Crystal; Symmetry; System; Functional; E_surf [J m⁻²]
Ti5N2; C2/c; (510) surface; r²SCAN; 2.28